Simulation summary

Task: estimate the r2SCAN+rVV10 result for 1T-ZrS2 monolayer, free-standing, with one top-side S point vacancy and one Sc atom (in the ground-state configuration).
Answer: height above the mid-plane of the sheet 2.58 Å, Bader charge on the Sc atom 1.57 e, Hirshfeld magnetic moment of Sc 0.13 μB, total magnetization 1 μB, d_min(Sc–S) 2.39 Å and d_min(Sc–Zr) 3.15 Å